DFT results

Task: estimate the r2SCAN meta-GGA result for the (100) surface plane of orthorhombic tungsten diphosphide (9.5 Å thick film).
Answer: work function φ 4.82 eV

Task: estimate the SG4 result for the (0001) surface of Ca2RuZn6 [P-3m1] (17.4 Å film).
Answer: work function φ 3.69 eV

Task: estimate the r2SCAN meta-GGA result for the (100) surface of TiPtAuCu [I-4m2] (5.8 Å film).
Answer: work function φ 4.90 eV

Task: estimate the HSE06 hybrid DFT result for the (110) surface plane of PdAgZn2 [Fm-3m] (10.8 Å thick film).
Answer: work function φ 4.50 eV

Task: estimate the HLE17 result for the (110) surface plane of ScZrN2 [P4/mmm] (9.0 Å thick film) (remark: doubtful).
Answer: work function φ 2.93 eV

Q: What does r2SCAN meta-GGA give for the (010) surface plane of PtPdTeSe3 [Pc] (18.0 Å thick film)?
A: The work function φ is 4.78 eV.

Q: What does HISS+SOC give for a (10-10)-cut slab of Sc3Ru2NiSn3 (~13 Å thick, indexed on the ordered crystal's axes)?
A: The work function φ is 4.02 eV.

Q: What does HSE06 hybrid DFT give for the (11-20) surface of Zr2AlC [R-3m] (9.9 Å film)?
A: The work function φ is 2.97 eV.

Q: What does DFT (PBEsol) give for a (001)-cut slab of Co3PtNi2 (~10 Å thick, outermost Co replaced by Fe)?
A: The work function φ is 4.75 eV.

Q: What does DFT (PBEsol) give for the (11-20) surface plane of AuCu3Sn2Bi2 [P3m1] (10.7 Å thick film)?
A: The work function φ is 4.38 eV.

Q: What does DFT (PBEsol) give for the (110) surface plane of quaternary Heusler MnRhCoSn [F-43m] (6.4 Å thick film)?
A: The work function φ is 4.58 eV.

Task: estimate the r2SCAN+D3(BJ) result for the (100) surface plane of MoRh2 [Pnma] (9.4 Å thick film).
Answer: work function φ 4.67 eV

Q: What does DFT (PBEsol) give for the (001) surface plane of HfZr2Cr2N5 [C2/m] (9.8 Å thick film)?
A: The work function φ is 2.42 eV.

Q: What does vdW-DF-C09 give for the (100) surface plane of LaIrSbO [P4/nmm] (8.4 Å thick film)?
A: The work function φ is 3.37 eV.

Q: What does DFT (PBEsol) give for the (110) surface plane of LaZnAl [C2/m] (15.8 Å thick film)?
A: The work function φ is 3.21 eV.

Q: What does r2SCAN meta-GGA give for the (100) surface of TaB2 [I41/amd] (7.9 Å film)?
A: The work function φ is 5.08 eV.
Measurements on TaB2 (P6/mmm) find a work function of 4.09 eV (298 K).

Task: estimate the DFT (PBEsol) result for the (001) surface plane of scandium monogermanide [Pnma] (8.1 Å thick film).
Answer: work function φ 3.82 eV

Task: estimate the HSE06 hybrid DFT result for the (101) surface plane of Ti2VGe2 [P4/mbm] (9.3 Å thick film).
Answer: work function φ 4.13 eV

Q: What does HSE06 hybrid DFT give for the (100) surface plane of Fe3Pt [I4/mmm] (5.5 Å thick film) (remark: doubtful: the run may have ended in a false, metastable or unconverged electronic or spin state)?
A: The work function φ is 4.43 eV.

Q: What does optB86b-vdW give for the (10-11) surface plane of Y2Ga3Al3 [R-3m] (10.4 Å thick film)?
A: The work function φ is 3.68 eV.

Task: estimate the DFT-LDA result for the (010) surface of IrNi5Zn6 [Cmmm] (12.2 Å film).
Answer: work function φ 4.47 eV

Q: What does HSE12s give for the (11-20) surface plane of NbAuAl [P-6m2] (10.9 Å thick film) (remark: doubtful: the smearing may have much effect on the result)?
A: The work function φ is 4.67 eV.

Task: estimate the MGGAC result for a (10-10)-cut slab of Sr2Cu3Al6 (thickness ≈ 13 Å, indices referred to the ordered cell, Au substituted for the outermost Cu).
Answer: work function φ 3.23 eV

Q: What does DFT (PBEsol) give for the (010) surface plane of WMo [Cmme] (6.7 Å thick film)?
A: The work function φ is 4.84 eV.

Q: What does SCAN+rVV10 give for the (010) surface of Hf2CuGe [P21/m] (7.5 Å film)?
A: The work function φ is 3.75 eV.

Q: What does DFT (PBEsol) give for the (10-10) surface of TiTaC2 [P-3m1] (6.3 Å film)?
A: The work function φ is 4.07 eV.

Q: What does HSE06 hybrid DFT give for the (0001) surface of Mg6In8Ga [R-3] (12.2 Å film)?
A: The work function φ is 3.92 eV.

Task: estimate the vdW-DF3-opt2 result for a (010)-cut slab of VMo3 (around 9 Å thick, {110} surface in the parent cubic setting, substitutional Nb on the outermost V sites).
Answer: work function φ 4.86 eV

Q: What does DFT (PBEsol) give for a Li atom occupying a Ge lattice site (Li_Ge) (3-fold site) in a sheet of Ge2SeTe (doped with 25% lithium) (remark: doubtful)?
A: The work function φ is 4.44 eV.

Q: What does DFT (PBEsol) give for the (11-20) surface plane of Ag3Cu2Al3 [R3m] (4.2 Å thick film)?
A: The work function φ is 4.41 eV.

Q: What does BLYP give for the (100) surface plane of W2IrRh [I4/mmm] (3.9 Å thick film)?
A: The work function φ is 3.84 eV.

Q: What does HSE06 hybrid DFT give for the (110) surface plane of WPd4Au [Pmmm] (6.8 Å thick film)?
A: The work function φ is 5.05 eV.